Fe3 Ge2 O8 (P2_1/c); r2SCAN+U; magnetic moment per atom 0.31 μB per atom